Computed values

With rev-vdW-DF2, we obtain for one Fe atom adsorbed on clean p(2×2)-reconstructed Si(100) with asymmetric dimers (unreacted on the surface) (remark: the same calculation in r2SCAN+rVV10 missed its lab check; an atom lies within the surface; the intact adatom is only metastable) an atomic binding energy to the surface, referenced to the atom in vacuum (positive if bound) of 3.92 eV. Calculations on an ordered monolayer of C6H6O (R-OH → RO* + H*, R = phenyl, H* on a surface anion) on clean (101) facet of anatase-phase TiO2 (surface density 5.17 molecules per nm², 2 in each cell) with r²SCAN+rVV10 on rev-vdW-DF2 geometries (remark: this kind of calculation missed its lab check; such changes were mostly too negative) yield a coating-induced vacuum level shift without band bending of -1.57 eV.